Simulation summary

We ran r2SCAN+rVV10//rev-vdW-DF2 on the reaction O3* → O2* + O* on Ir(111) precovered with 9.7 O per nm² (1.03 nm² cell) (remark: the same calculation in rev-vdW-DF2 missed its lab check on clean surfaces' barriers; the layer rearranges into a higher form than its reference, and a lower one may exist; the search may have missed a lower arrangement of the layer; the barrier may be too low, as DFT didn't follow the whole path) and found that its reverse activation barrier from the separately adsorbed products is 1.34 eV and its energy of the transition state relative to the gas-phase reactant is -1.91 eV.

When HfO2 in the polar orthorhombic phase (space group Pca2_1, No. 29) with uncompensated V_O on 6.25% of O sites (Hf32O60 supercell, zero stress) is calculated with PBEsol (remark: not checked against measurements), the mean static permittivity (at fixed strain) is 23.2, the mean optical permittivity is 6.21, the static permittivity along the long axis a (at fixed strain) is 21.5, the static permittivity along b (at fixed strain) is 25.4 and the static permittivity along the polar axis c (at fixed strain) is 22.7.

We ran ωB97M-V//ωB97X-D3(BJ) on the gas-phase dissociation SnMe3(Me-amd)⁻ (rearranged) → SnMe2(Me-amd) + CH3⁻ (Me-amd: N,N'-dimethylacetamidinato) (remark: not checked against measurements; the ion is at best metastable) and found that its dissociation energy at 0 K is 2.44 eV.

When diffusion of subsurface F toward the Si-terminated Mo3Si(110) surface (1.5 F nm⁻², initial state: lowest-energy site 2.15–4.3 Å deep, final state: lowest-energy site ≤ 2.15 Å deep) is calculated with r2SCAN+rVV10 on rescaled rev-vdW-DF2 geometries (remark: not checked against measurements), the overall barrier (without zero-point energy) is 0.52 eV.

We ran rev-vdW-DF2 on GeI4 as a crystalline solid (molecular crystal, space group Pa-3, 8 formula units per primitive cell, hypothetical packing copied from the Si analogue) (remark: this method missed its lab check on differences between like compounds) and found that its change in zero-point energy on sublimation is -0.9 kJ/mol.

When the etch step (*O)Si(OH)3 + H2O(g) → *OH + Si(OH)4(g) (H2O breaking the last Si-O back bond; once the site has reacted with 2 H2O) on OH-functionalized amorphous SiO2 at 4.1 OH/nm² (Si site with initial Si-O bond lengths of 1.62, 1.63, 1.63 and 1.63 Å, cleavage of the 1.63 Å bond, 1.45 nm² surface cell) is calculated with r2SCAN+rVV10 (remark: one patch of a glass that a learned potential made; one site of one small amorphous model; the surface is metastable, as it has a lower form), the Si-O distance at the transition state (a bond that the reaction forms) is 1.74 Å, the O-H distance at the transition state (a bond that the reaction forms) is 1.26 Å, the O-H distance at the transition state (a bond that the reaction breaks) is 1.15 Å, the Si-O distance at the transition state (a bond that the reaction breaks) is 2.00 Å and the lower bound on the transition state's imaginary frequency is 820 cm-1.

When the gas-phase dissociative ionization e⁻ + SiH(NMe2)3 → Si(NMe2)3 + H⁺ + 2 e⁻ is calculated with B2GP-PLYP-D3(BJ)//ωB97X-D3(BJ) (remark: not checked against measurements), the thermochemical threshold energy at 0 K is 17.50 eV.

When the Σ13[001](510) symmetrical tilt grain boundary in body-centered cubic tantalum is calculated with r²SCAN (remark: not checked against measurements), the work of separation is 4.15 J/m².

We ran LDA on Pca2₁ Hf0.5Zr0.5O2 with 6.25% Sr on cation sites, compensated by vacancies on 3.12% of O sites ((001) layer strained biaxially by -2%, random alloy modelled by a single Hf15Zr15Sr2O62 SQS, no domain walls, long axis as 1 and polarization direction as 3, fluorite taken as the nonpolar reference) (remark: not checked against measurements) and found that its elastic constant C44 is 88 GPa, its elastic constant C55 is 87 GPa and its elastic constant C66 is 118 GPa.

When B on Si's site next to Si on N's site in beta-Si3N4 in P63/m (charge +2, on the N site with 3 Si at 1.73 Å, atom: N with 1 B at 1.44 Å and 2 Si at 1.77 Å, 1.4 Å from the defect) is calculated with PBEsol ΔSCF on r2SCAN geometries (remark: such values missed their lab check), the core-level N 1s binding-energy shift (relative to the same site in the perfect crystal) is 1.36 eV and the core-level N 1s binding-energy shift (relative to the mean over N's sites in the perfect crystal) is 1.45 eV.

We ran LC-ωPBE-D3(BJ)/SMD//B3LYP-D4 on the oxidation of the Si-Si bond in the silicon cluster model SiH(OH)2-SiH3 by H2O2 in aqueous solution (3 additional explicit water molecules, 1 M etchant, stepwise oxidation) (remark: this method missed its lab check) and found that its Gibbs energy barrier at 25 °C (largest rise from the reactants or any minimum reached first) is 120.4 kJ/mol and its log10 of the Eyring rate per bond in s⁻¹ (25 °C, 1 mol/L of etchant) is -8.3.

When the transition state of the gas-phase reaction Hf(CH3)2Cp2 + Si(OH)2(OSiH3)2 → Hf(OSi(OH)(OSiH3)2)(CH3)2Cp + CpH (singlet path; second reactant: a molecular model of a geminal silanol; surface modeled: silica) is calculated with ωB97X-D3(BJ), the H-C distance (forming bond) is 1.39 Å and the H-C Mayer bond order (forming bond) is 0.50.